Simulation summary

Formula, Case, Method, Remark, "First moment of the second-lowest Zr d-derived conduction-band level, measured from the VBM [eV]", E − E_V at the bottom of the second-lowest Zr d conduction-band level [eV], top of the second-lowest Zr d sub-band lying in the conduction band relative to the valence band maximum [eV], Occupancy of the next-lowest Zr d level in the conduction band [%], Fraction on the zirconium atom of the second-lowest Zr d level in the conduction band [%]
rutile GeO2 (P42/mnm) doped with Zr on 6.25% of the Ge sites (2.2×10²¹ cm⁻³), "periodic array of neutral dopants, at the undoped r2SCAN lattice, no spin-orbit coupling", HSE06 on r2SCAN geometries, not checked against measurements, 6.48, 6.39, 6.58, 0.0, 55
rutile GeO2 (P42/mnm) doped with Zr on 4.17% of the Ge sites (1.5×10²¹ cm⁻³), "periodic array of neutral dopants, at the undoped r2SCAN lattice, no spin-orbit coupling", r2SCAN, not checked against measurements, 5.37, 4.99, 5.58, 0.0, 63